Task: estimate the PBEsol result for monoclinic ordered Rb0.75K0.25I2 in Cm (remark: doubtful).
Answer: average electron effective mass 0.26 m0

Task: estimate the WC result for AuSn in P-6m2 (on the lattice of AuAl).
Answer: DOS within ~0.2 eV of EF 0.420 states/eV per atom

Task: estimate the r2SCAN+rVV10 result for orthorhombic Ni2W in Immm ((001) in-plane biaxial strain of +2%, no out-of-plane cell relaxation).
Answer: DOS within ~0.2 eV of EF 0.581 states/eV per atom, average electron speed at the Fermi level 4.346 10⁵ m/s, total energy per atom referenced to zero strain 18.81 meV/atom and mean in-plane normal stress in the tension-positive convention 11.94 GPa

Task: estimate the rev-vdW-DF2 result for rhombohedral boron monoselenide (BSe) in R-3m (+2% biaxial strain parallel to (0001)).
Answer: total energy per atom referenced to zero strain 10.36 meV/atom and mean in-plane normal stress in the tension-positive convention 4.930 GPa

Task: estimate the optB88-vdW result for Mg2SSe in R-3m (+0.5% biaxial strain in the (0001) plane).
Answer: calculated lowest direct band-gap energy E_dir 2.739 eV

Q: What does PBEsol give for hexagonal Ga5AuZr3 in P-62m?
A: The DOS within ~0.2 eV of EF is 0.809 states/eV per atom, the C11 is 47.79 GPa, the C12 is 202.3 GPa, the C13 is 107.1 GPa, the C33 is 179.1 GPa and the C44 is 55.69 GPa.

Q: What does TM give for tetragonal ordered Mg0.5Zn0.5Te in P-4m2 (uniaxial ε_[001] = +2.4%, ε⊥ = 0)?
A: The total energy per atom referenced to zero strain is 3.349 meV/atom and the σ (uniaxial, tension positive) is 1.558 GPa.

Q: What does HSE06+D3(BJ) give for trigonal PtTiS3Se in P3m1?
A: The calculated energy band gap is 0.56 eV.

Q: What does PET-OMAD-S (machine-learned potential) give for Ga2SiTe in I-42d?
A: The softest optical mode frequency at q = 0 (negative if unstable) is 58.87 cm⁻¹.

Task: estimate the PBEsol result for Sc2HfZrN2O4 in C2.
Answer: cell volume per atom 12.2 Å^3/atom

Q: What does PBEsol give for Li5TlO4 in P2/m (remark: without LO-TO splitting)?
A: The highest-frequency Γ mode without LO–TO splitting is 583 cm⁻¹.

Q: What does r2SCAN give for rhombohedral InAgLi2Cl6 in R3 (remark: without LO-TO splitting)?
A: The highest-frequency Γ mode without LO–TO splitting is 279 cm⁻¹.

Q: What does RPA@r2SCAN give for ZrAuIn2 in P4/mmm?
A: The formation energy per atom is -0.43 eV per atom.

Q: What does SevenNet-0+D3(BJ) (machine-learned potential) give for monoclinic Mg3LiTlO4 in Cm?
A: The softest optical mode frequency at q = 0 (negative if unstable) is -26.28 cm⁻¹.

Q: What does SevenNet-0 (machine-learned potential) give for tetragonal Al3NiAg2 in P4/mmm (remark: doubtful: it relaxed to a cell whose proportions differ from the given one's by over 8%)?
A: The softest optical mode frequency at q = 0 (negative if unstable) is 17.32 cm⁻¹.

Q: What does PBEsol give for CoPt8 in I4/mmm (at 5 GPa) (remark: doubtful: two programs disagree under PBEsol)?
A: The DOS within ~0.2 eV of EF is 1.343 states/eV per atom.

Task: estimate the r2SCAN result for trigonal NbHfScO6 in P-31c (remark: without LO-TO splitting).
Answer: highest-frequency Γ mode without LO–TO splitting 731 cm⁻¹

Task: estimate the PET-MAD-S 1.6 (machine-learned potential) result for monoclinic ordered In0.75Ga0.25Te0.25Se0.75 in Pm.
Answer: bulk modulus 26 GPa

Q: What does PBEsol give for monoclinic Ca4H6BrCl in C2/m (remark: doubtful: it relaxed to a cell whose proportions differ from the given one's by over 8%)?
A: The static εr is 13.8.

Q: What does PBE0 give for BiScS3 in P21/m (on the lattice of BiInS3)?
A: The calculated lowest direct band-gap energy E_dir is 2.933 eV.

Task: estimate the EAM (force field) result for rhombohedral Au5W in R32 (remark: without LO-TO splitting).
Answer: highest-frequency Γ mode without LO–TO splitting 125 cm⁻¹

Task: estimate the r2SCAN result for monoclinic Ag2P2O7 in C2/m (+1.12% [001]/[010] shear strain) (remark: doubtful: the gap is so narrow that the bands may be crossed or inverted).
Answer: calculated energy band gap 0.04 eV

Task: estimate the PET-OMAD-S (machine-learned potential) result for monoclinic Zr2HfBC in C2/c.
Answer: G_Hill 81.73 GPa, Young's modulus E in the Hill approximation 201.9 GPa, highest phonon frequency at q = 0 for the cell used in the calculation 573.2 cm⁻¹, formation energy referenced to the Immm phases of HfZr2C2 and HfZr2B2 10.20 meV/atom, Hill-averaged Poisson ratio 0.235 and polycrystalline longitudinal elastic wave velocity vl 5.429 km s⁻¹

As measured, unstrained Mn3Ge (D0_22, I4/mmm) has a saturation moment per atom of 0.23 μB (298 K, composition Mn3.4Ge).
Task: estimate the r2SCAN result for hexagonal Mn3Ge in P6_3/mmc (+1.6% biaxial strain parallel to (0001)).
Answer: magnetic moment 2.69 μB/atom

Task: estimate the HSE06 result for ZrTiAgCu in P4mm.
Answer: cell volume per atom 17.2 Å^3/atom

Task: estimate the PBEsol result for hexagonal In3Rh2La3 in P-62m.
Answer: DOS within ~0.2 eV of EF 0.712 states/eV per atom, G_Hill 26.94 GPa, Young's modulus E in the Hill approximation 72.17 GPa, C11 108.5 GPa, C12 61.37 GPa and C13 60.94 GPa

Task: estimate the PBEsol result for tetragonal Al2Ga4P3As3 in P-4m2.
Answer: softest optical mode frequency at q = 0 (negative if unstable) 56.88 cm⁻¹

Task: estimate the PBEsol result for orthorhombic ordered Ga0.75Al0.25P0.25As0.75 in Amm2 (+0.75% biaxial strain parallel to (001)).
Answer: softest optical mode frequency at q = 0 (negative if unstable) 60.27 cm⁻¹

Q: What does LDA give for trigonal Zn2HgCd3S6 in P3m1?
A: The formation energy per atom is -0.67 eV per atom.

Q: What does HSE06 give for tetragonal In2B3N5 in I-4m2 (at a pressure of 2 GPa)?
A: The calculated lowest direct band-gap energy E_dir is 1.804 eV.

Task: estimate the r2SCAN result for monoclinic ordered CdGeAs0.5PSb0.5 in C2.
Answer: hole eff. mass (directional harmonic avg.) 0.095 m0

Q: What does HSE06 give for tetragonal CoKO2 in P4/nmm (remark: not the ground state)?
A: The magnetic moment is 1.00 μB/atom.